Computed values

- hexagonal AuPbO2 (P6_3/mmc): DFT-PBE (remark: doubtful) formation energy per atom -0.57 eV atom⁻¹
- orthorhombic Al3PSbAs (Pmm2), (2+2) SL: DFT-PBEsol mean atomic volume 23.9 Å³ per atom
- hexagonal PdPtAu2 (P-6m2), (2+2) SL: AM05 DOS within ~0.4 eV of E_F 0.606 states/eV per atom
- trigonal CuGeO2 (P3m1): MS2 (remark: doubtful: it includes the strain energy of another functional's geometry) formation energy per atom -0.57 eV atom⁻¹
- tetragonal TaAs2 (tantalum diarsenide) (I4/mmm): PET-OMAD-S (machine-learned potential) mean atomic volume 16.4 Å³ per atom
- monoclinic MgCdSeS (Pc), (2+2) SL: PET-OMAD-S (machine-learned potential) formation energy per atom -0.95 eV atom⁻¹
- cubic KTlTeCl6 (F-43m), (1+1) SL: PET-OMat-S (machine-learned potential) mean atomic volume 31.1 Å³ per atom
- tetragonal SrCo2As2 (I4/mmm): DFT-PBE mean atomic volume 18.4 Å³ per atom
- cubic strontium zirconium trioxide (Pm-3m): hybrid DFT (HSE06) calculated E_gap 4.83 eV
- cubic Laves phase ZrIr2: DFT-PBEsol ρ 15.91 g/cm3, mean nearest-neighbor separation 2.748 Å, lattice parameter along the a axis 7.350 Å, average nearest-neighbor distance around Zr (CN = 16) 3.081 Å [experiment: a = 7.36 Å (C15)]
- LaCeBr6 (P-6): HSE06+D3(BJ) (remark: doubtful) calculated E_gap 3.95 eV
- CoZnOTe (P3m1): LAK DOS within ~0.4 eV of E_F 0.376 states/eV per atom, spin polarization P close to the Fermi level -64.46 %, highest spin moment of any atom 2.402 μB
- tetragonal Nb2CN (P4/nmm): DFT-PBEsol formation energy per atom -0.92 eV atom⁻¹
- ZrSnSe2S2 (Cmmm), 3 + 3 superlattice: DFT-PBEsol ρ 4.852 g/cm3, mean nearest-neighbor separation 2.555 Å, lattice parameter along the a axis 8.742 Å, cell parameter along the b axis 8.795 Å, unit-cell edge length c 11.54 Å, average nearest-neighbor distance around S (CN = 3) 2.558 Å
- monoclinic ordered Zr0.5Ti0.5Si (P2_1/m): PET-OMat-S (machine-learned potential) formation energy per atom -0.83 eV atom⁻¹
- MoS2 (moly disulfide), two-dimensional structure: DFT-PBE (remark: doubtful: it includes the strain energy of another functional's geometry) formation energy per atom -0.90 eV atom⁻¹
- rock-salt BaTe (Fm-3m): DFT (r2SCAN) calculated E_gap 1.83 eV
- NbSe2 (niobium(IV) selenide), two-dimensional structure: DFT (LDA) DOS within ~0.2 eV of E_F 0.890 states/eV per atom
- FeCuNi2 (P2/m): DFT-PBE average nearest-neighbor distance around Cu (CN = 12) 2.527 Å
- Cr2Se2Te, two-dimensional structure, bilayer, one layer rotated by 180°, Te directly above Se: rev-vdW-DF2 (remark: doubtful) workfunction 5.37 eV
- Cu2ZnSnSe2S2 (P-4), 2 + 2 superlattice: PET-MAD-S 1.6 (machine-learned potential) incompressibility 65 GPa
- NaSbSe2 (Pmmn): DFT-PBE (remark: doubtful: the gap is so narrow that the bands may be inverted) electron effective mass 0.06 m_e
- GaS (gallium monosulfide), two-dimensional structure: HSEsol VBM depth below vacuum 6.91 eV
- trigonal ordered ZnSe0.5S0.5 (P3m1), (4+4) SL: DFT-PBE calculated E_gap 1.25 eV